First-principles data

Crystal; Case; Functional; Remark; Result
InGaZnO4 (amorphous, quench rate = 270 K/ps); "In atom (bonded to 6 O; 3.70 Å from the defect) at an O vacancy (charge +2; the missing O was bonded to 3 In and 1 Ga; nearest metals In at 2.2 Å, In at 2.3 Å, Ga at 2.3 Å, In at 2.7 Å and In at 3.4 Å)"; r2SCAN; "not checked against measurements; a learned potential made the glass; the structure isn't a minimum in HSE06; without the cell's charged background, about 0.2 eV higher per unit of positive charge; with the core hole its sign may differ"; "initial-state In 1s binding-energy shift (relative to its element's mean in the defect-free film) 0.15 eV; initial-state In 1s binding-energy shift (relative to the same atom without the defect) 0.13 eV"
amorphous SiO2 with 4.1 OH per nm²; "bis(cyclopentadienyl)dihydridomolybdenum adsorbed on a full inhibitor layer of bis(dimethylamino)dimethylsilane (bound by SiMe2(NMe2)2 + H* → SiC4H12N* + C2H7N; 2.1 per nm²), less one molecule per cell,, 1.45 nm² cell"; HSE06-D3(BJ)//r2SCAN+rVV10; "not checked against measurements; one patch of a glass that a learned potential made; the reference layer relaxed to a lower form; the slab has a lower form"; molecular adsorption energy (negative if bound) -0.87 eV